Calculated properties

HfZrMnFeSi2 in Pmc2_1 was studied in r²SCAN (remark: the magnetic order is undecided), where its largest atomic moment equals 2.91 μB, its magnetisation equals 0.59 T, its size of the spin polarisation at Fermi level equals 25 % and its lead of parallel spins over the best other order equals 1 meV per magnetic atom.

Within r²SCAN, CuLiO<sub>2</sub> in R-3m, No. 166 is found to have a largest atomic moment of 1.01 μB, a magnetisation of 0.00 T and a lead of parallel spins over the best other order of -12 meV per magnetic atom.

Within r2SCAN+rVV10, Cs5Y4O8 in R-3m (remark: the magnetic order is undecided) is found to have a largest atomic moment of 0.10 μB, a magnetisation of 0.01 T and a size of the spin polarisation at Fermi level of 13 %.

HfTaMoO6 in P-31c was studied in r2SCAN+U+rVV10, where its largest atomic moment equals 1.71 μB, its magnetisation equals 0.00 T and its lead of parallel spins over the best other order equals -6.4 meV per magnetic atom.

Within r2SCAN+rVV10, MoSi<sub>7</sub>Se<sub>8</sub>S<sub>7</sub>Cl in P1, No. 1 (remark: the magnetic order is undecided) is found to have a largest atomic moment of 1.92 μB, a magnetisation of 0.06 T and a lead of parallel spins over the best other order of 0.0 meV per magnetic atom.

AuFe<sub>2</sub> in P4/nmm, No. 129 was studied in r²SCAN, where its largest atomic moment equals 3.13 μB, its magnetisation equals 1.62 T, its size of the spin polarisation at Fermi level equals 51 % and its lead of parallel spins over the best other order equals 8 meV per magnetic atom.

Within r2SCAN+rVV10, Bi<sub>23</sub>CmSe<sub>30</sub>S<sub>6</sub> in Cm, No. 8 (remark: the magnetic order is undecided) is found to have a largest atomic moment of 6.73 μB, a magnetisation of 0.05 T and a lead of parallel spins over the best other order of 0.0 meV per magnetic atom.

Within r²SCAN, CoMn<sub>3</sub>V<sub>2</sub> in P4/mmm, No. 123 is found to have a largest atomic moment of 2.95 μB, a magnetisation of 0.79 T and a size of the spin polarisation at Fermi level of 24 %.

Within r2SCAN+U, Mg8Mo16O31F in Cm is found to have a largest atomic moment of 1.92 μB and a magnetisation of 0.09 T.

Within r2SCAN+rVV10, MnGeO<sub>7</sub>S in P-3, No. 147 is found to have a largest atomic moment of 2.50 μB, a magnetisation of 0.00 T and a lead of parallel spins over the best other order of -3 meV per magnetic atom.

Within r²SCAN, Ta<sub>4</sub>FeMgO<sub>12</sub> in Cmmm, No. 65 is found to have a largest atomic moment of 3.43 μB, a magnetisation of 0.00 T and a lead of parallel spins over the best other order of -7 meV per magnetic atom.

TiHf<sub>2</sub>Lu<sub>3</sub>C<sub>4</sub> in P-3m1, No. 164 was studied in r²SCAN (remark: the magnetic order is undecided), where its largest atomic moment equals 0.07 μB, its magnetisation equals 0.02 T and its size of the spin polarisation at Fermi level equals 8 %.

MnCa<sub>3</sub>N<sub>3</sub> in Cmcm, No. 63 was studied in r²SCAN, where its largest atomic moment equals 1.56 μB, its magnetisation equals 0.00 T and its lead of parallel spins over the best other order equals -33 meV per magnetic atom.

Within r²SCAN, Mg<sub>6</sub>Sc<sub>4</sub>La<sub>6</sub>Ca<sub>3</sub>BaGe<sub>10</sub>H<sub>6</sub> in P4mm, No. 99 (remark: the magnetic order is undecided) is found to have a largest atomic moment of 0.24 μB, a magnetisation of 0.05 T, a size of the spin polarisation at Fermi level of 41 % and a lead of parallel spins over the best other order of 0.0 meV per magnetic atom.

Within r²SCAN, V<sub>8</sub>O<sub>15</sub> in P-1, No. 2 is found to have a largest atomic moment of 1.14 μB, a magnetisation of 0.51 T, a size of the spin polarisation at Fermi level of 100 % and a lead of parallel spins over the best other order of 14 meV per magnetic atom.

Cm<sub>3</sub>TaO<sub>7</sub> in C222<sub>1</sub>, No. 20 was studied in r²SCAN, where its largest atomic moment equals 6.43 μB, its magnetisation equals 0.00 T and its lead of parallel spins over the best other order equals -21 meV per magnetic atom.

Within r2SCAN+U, Mo<sub>2</sub>TaO<sub>6</sub> in P4<sub>2</sub>nm, No. 102 is found to have a largest atomic moment of 1.69 μB and a magnetisation of 0.00 T.

ZrEuSi<sub>2</sub>O<sub>7</sub> in C2, No. 5 was studied in r²SCAN (remark: the magnetic order is undecided), where its largest atomic moment equals 6.62 μB, its magnetisation equals 0.58 T and its lead of parallel spins over the best other order equals 1 meV per magnetic atom.

Within r²SCAN, AuCuGdGe<sub>24</sub>Si<sub>32</sub>P<sub>5</sub> in P1, No. 1 (remark: the magnetic order is undecided) is found to have a largest atomic moment of 7.00 μB, a magnetisation of 0.06 T and a lead of parallel spins over the best other order of 0.0 meV per magnetic atom.

Mn<sub>3</sub>Cu<sub>2</sub>O<sub>8</sub> in C2/m, No. 12 was studied in r2SCAN+U (remark: the magnetic order is undecided), where its largest atomic moment equals 2.62 μB and its magnetisation equals 0.00 T.

FeSb8(BF4)7F36 in Pm was studied in r2SCAN+rVV10 (remark: the magnetic order is undecided), where its largest atomic moment equals 3.74 μB, its magnetisation equals 0.06 T and its lead of parallel spins over the best other order equals 0.0 meV per magnetic atom.

Within r2SCAN+U, WCo<sub>2</sub>MgSr<sub>6</sub>O<sub>14</sub> in P4/n, No. 85 (remark: the magnetic order is undecided) is found to have a largest atomic moment of 2.50 μB, a magnetisation of 0.23 T, a size of the spin polarisation at Fermi level of 99 % and a lead of parallel spins over the best other order of 0.0 meV per magnetic atom.

GdCrO3 in Pnma was studied in BEEF-vdW (remark: the magnetic order is undecided), where its largest atomic moment equals 6.81 μB, its magnetisation equals 0.00 T and its lead of parallel spins over the best other order equals -37 meV per magnetic atom.

Within r²SCAN, Be<sub>2</sub>Pd<sub>3</sub>Th in P6/mmm, No. 191 (remark: the magnetic order is undecided) is found to have a largest atomic moment of 0.16 μB, a magnetisation of 0.05 T and a size of the spin polarisation at Fermi level of 15 %.

Within r2SCAN+rVV10, Ir<sub>3</sub>Sr<sub>2</sub>O<sub>8</sub> in P4<sub>1</sub>32, No. 213 (remark: the magnetic order is undecided) is found to have a largest atomic moment of 0.15 μB, a magnetisation of 0.06 T, a size of the spin polarisation at Fermi level of 61 % and a lead of parallel spins over the best other order of 1 meV per magnetic atom.

TcKO<sub>3</sub> in Pm-3m, No. 221 was studied in r2SCAN+rVV10, where its largest atomic moment equals 0.69 μB, its magnetisation equals 0.00 T, its size of the spin polarisation at Fermi level equals 0.00 % and its lead of parallel spins over the best other order equals -29 meV per magnetic atom.

Within r²SCAN, Rh<sub>6</sub>Na<sub>11</sub>KF<sub>36</sub> in R3, No. 146 (remark: the magnetic order is undecided) is found to have a largest atomic moment of 0.58 μB, a magnetisation of 0.00 T and a lead of parallel spins over the best other order of -1 meV per magnetic atom.

Fe<sub>5</sub>Li<sub>3</sub>O<sub>8</sub> in P2<sub>1</sub>/m, No. 11 was studied in r2SCAN+U (remark: the magnetic order is undecided), where its largest atomic moment equals 3.99 μB, its magnetisation equals 1.15 T and its lead of parallel spins over the best other order equals -26 meV per magnetic atom.

MgCu<sub>8</sub>Ca<sub>7</sub>O<sub>16</sub> in P-4m2, No. 115 was studied in HSE06, where its largest atomic moment equals 0.65 μB and its magnetisation equals 0.00 T.

Within r²SCAN, Mn3Ir5 in Cmmm is found to have a largest atomic moment of 3.51 μB, a magnetisation of 0.22 T, a size of the spin polarisation at Fermi level of 49 % and a lead of parallel spins over the best other order of -200 meV per magnetic atom.

Ti<sub>2</sub>O<sub>2</sub>N in R-3m, No. 166 was studied in r²SCAN (remark: the magnetic order is undecided), where its largest atomic moment equals 0.20 μB, its magnetisation equals 0.14 T, its size of the spin polarisation at Fermi level equals 1 % and its lead of parallel spins over the best other order equals 0.0 meV per magnetic atom.

MnCoLiO<sub>4</sub> in P4<sub>1</sub>22, No. 91 was studied in r2SCANh (remark: the magnetic order is undecided), where its largest atomic moment equals 2.59 μB, its magnetisation equals 0.55 T and its lead of parallel spins over the best other order equals 1 meV per magnetic atom.